* tetragonal TaNbNiPd intermetallic (space group No. 99): r2SCAN interband part of Im ε(ω) at a photon energy of 3 eV 20, interband part of Im ε(ω) at a photon energy of 5 eV 13
* cubic SrMg2 intermetallic (space group No. 227): r2SCAN elastic tensor component C11 42.9 GPa, elastic tensor component C12 19.0 GPa, elastic tensor component C44 21.7 GPa
* monoclinic PoCl (space group No. 12): r²SCAN+rVV10 minimum polonium–chlorine bond distance d_min 2.56 angstrom
* Ca2CuIn6Sn2 (space group P4/mmm): r2SCAN EFG tensor eigenvalue Vzz for Ca 0.87 ×10²¹ V/m², η of the EFG at Ca 0.00, size of the Ca NMR quadrupolar coupling CQ 0.855 MHz, highest NQR transition frequency for Ca 0.183 MHz, EFG tensor eigenvalue Vzz for Cu 0.30 ×10²¹ V/m², η of the EFG at Cu 0.00
* tetragonal potassium barium actinium fluoride K2BaAcF8 (space group No. 119): r2SCAN mean Bader atomic volume of potassium 19.0 Å^3, mean Bader atomic volume of barium 24.0 Å^3, mean Bader atomic volume of actinium 21.2 Å^3, mean Bader atomic volume of fluorine 16.9 Å^3
* tetragonal silver zinc fluoride Ag4ZnF6 (space group No. 128): r2SCAN electron density-of-states effective mass 0.46 mₑ, Nc at 300 K 7.8e+18 per cm³, E_CB2 − E_CB1 3.08 eV, effective mass of a hole (m*h) 6.2 mₑ, m*_DOS,h 8.3 mₑ, valence band effective density of states Nv at 300 K 6e+20 per cm³
* orthorhombic MgNi2Sn2 intermetallic (space group No. 59): r2SCAN EFG tensor eigenvalue Vzz for Mg 1.09 ×10²¹ V/m², η of the EFG at Mg 0.84, size of the Mg NMR quadrupolar coupling CQ 5.25 MHz, highest NQR transition frequency for Mg 1.43 MHz
* monoclinic MgIn2Bi2 intermetallic (space group No. 8): r²SCAN+rVV10 In 5s electron count per atom (filled states) 1.4, centroid of the occupied In 5s PDOS (EF = 0) -4.95 eV, In 5p electron count per atom (filled states) 1.7, Bi 6s electron count per atom (filled states) 1.8, centroid of the occupied Bi 6s PDOS (EF = 0) -11.00 eV, Bi 6p electron count per atom (filled states) 3.7
* orthorhombic strontium calcium cadmium arsenide SrCaCdAs2 (space group No. 36): r²SCAN+rVV10 heat of formation -1.17 eV atom⁻¹
* MoNi3 (space group Pmmn): r2SCAN G 97.6 GPa, E-modulus 260 GPa, Poisson ratio 0.33, density 9.79 g/cm^3, K 255 GPa, elastic anisotropy (universal index) 0.51
* tetragonal Ag3Zn12Ga intermetallic (space group No. 123): r2SCAN Ag 4d contribution to N(EF) in states per eV per Ag atom 0.057, Zn 3d contribution to N(EF) in states per eV per Zn atom 0.009, Ga 4s contribution to N(EF) in states per eV per Ga atom 0.097, Ga 4p contribution to N(EF) in states per eV per Ga atom 0.35
* CsTlGeOSe2 (space group C2/m): r²SCAN+rVV10 Cs 5p electron count per atom (filled states) 5.9, occupied Cs 5p band centre relative to the VBM -7.90 eV, Tl 6s electron count per atom (filled states) 1.9, occupied Tl 6s band centre relative to the VBM -4.18 eV, Tl 6p electron count per atom (filled states) 0.9, occupied Tl 6p band centre relative to the VBM -1.67 eV